Computed values

With HSE06@PBE, we obtain for ordered Ga0.5Al0.5As0.5Sb0.5(11-20) (space group P3m1) (8.4-Å-thick slab) an ionization potential of 5.30 eV. With PBE, we obtain for ZrSiC2(11-20) (space group P6_3mc) (8.2-Å-thick slab) an ionization potential of 3.65 eV. With PBEsol, we obtain for the (110) surface of zinc-blende BP (space group F-43m) (6.4 Å film) an ionization potential of 5.77 eV. Calculations on BiSi2NbO8(100) (space group I-4m2) (3.4-Å-thick slab) with r²SCAN yield an ionization potential of 6.75 eV. Calculations on a sheet of In4Se3S (space group Cm) (2 layers) with LDA (remark: doubtful) yield an ionization potential of 5.88 eV. Calculations on KTlCl2(10-10) (space group P-3m1) (3.7-Å-thick slab) with HSE06@PBE yield an ionization potential of 6.44 eV. With PBE+D3, we obtain for ordered Sr0.25Ca0.75O(010) (space group C2/m) (6.9-Å-thick slab) an ionization potential of 3.50 eV. Calculations on bismuth antimonide(11-20) (space group R3m) (9.0-Å-thick slab) with LAK yield an ionization potential of 4.41 eV. With PBEsol, we obtain for the (11-20) surface of LiSbTe2 (space group P-3m1) (4.3 Å film) an ionization potential of 4.62 eV. With rev-vdW-DF2, we obtain for ordered Ga0.75Al0.25N(11-20) (space group P3m1) (6.3-Å-thick slab) an ionization potential of 6.11 eV. Calculations on a sheet of WSTe (space group R3m) (2 layers) with LDA (remark: doubtful) yield an ionization potential of 3.37 eV. With PBE, we obtain for a neutral vacancy on the S sublattice (site 5 of 5) in a sheet of W3S5Se (27 atoms per supercell) (remark: doubtful) an ionization potential of 5.35 eV. With PBEsol, we obtain for the (100) surface of perovskite BaZrS3 (space group Pnma) (7.1 Å film) an ionization potential of 6.05 eV. With PBE, we obtain for CdSnSb2(11-20) (space group R3m) (4.6-Å-thick slab) an ionization potential of 4.91 eV. With WC, we obtain for a sheet of LuInAsCl (remark: doubtful) an ionization potential of 4.94 eV. With PBEsol, we obtain for Ge2BiSbTe5(010) (space group Cm) (12.1-Å-thick slab) an ionization potential of 4.59 eV.